With DFT-r2SCAN, we obtain for decohesion at a (111) layer of selenium atoms substituting for aluminum in aluminum (space group Fm-3m) (Se areal density 3.63 nm⁻², i.e. 1 per 4 in-plane primitive cells, uncharged cell, interlayer spacing 2.30 Å at the cut) a rigid separation energy (at a rigid opening of 2.2 Å) of 1.086 J/m² and a rigid separation energy (rigidly separated, far apart) of 1.237 J/m².

With DFT-r2SCAN, we obtain for cleavage through a sheet of interstitial N in the (111) plane of Si (space group Fd-3m) (1.95 N per nm² or 1 per 4 primitive cells of the plane, neutral cell, cut between atomic planes 2.36 Å apart) a rigid separation energy (rigidly separated, far apart) of 3.135 J/m².